First-principles data

HSE06 gives K4Na14Ba9O18 in C2/m a calculated band gap of 3.96 eV.
r²SCAN gives the (100) surface of Li1 Mg2 Ni1 in Fm-3m, #225 (no spin) a surface energy of 1.00 J/m².
r2SCAN+rVV10 predicts that Cd1 Li1 Rh1 Sn1 in R-3m, #166 has a density of 8.53 g/cm³, an energy above competing phases of 16 meV/atom, a cohesive energy of 3.46 eV/atom and a states at Fermi level of 0.29 per eV per atom.
r²SCAN predicts that Cd17 Ge1 Rh27 V6 Zn12 in Fmm2, #42 has a calculated band gap of 0.00 eV.
r²SCAN gives the (001) surface of Ba1 O4 Si1 Sr1 in Pnma, #62 a surface energy of 0.80 J/m².
HSE06 gives LiY7Ni7TiF40 in P1 a formation energy of -3.47 eV per atom.
r2SCAN+rVV10 predicts that the (0001) surface of Cs1 N9 Y3 Zr5 in P3m1, #156 has a surface energy of 0.32 J/m².
r²SCAN predicts that B1 In1 Ti1 in P-6m2, #187 has an energy above competing phases of 67 meV/atom and a states at Fermi level of 0.46 per eV per atom.
r²SCAN gives the (100) surface of As2 Ge1 S2 Zn3 in P-4m2, #115 (remark: may be polar) a surface energy of 0.64 J/m².
r²SCAN gives Ca1 Cu2 O4 in Ccce, #68 a formation energy of -1.42 eV per atom.
the study of doping limits (r2SCAN, against HSE06's band edges) predicts that Cd1 O3 Sn1 in R3c, #161 has a n-type doping limit below the conduction-band bottom of -1.50 eV and a p-type doping limit above the valence-band top of 1.70 eV.
r²SCAN predicts that Ca2 Cd1 Mg3 P4 in P-3m1, #164 has a formation energy of -1.04 eV per atom.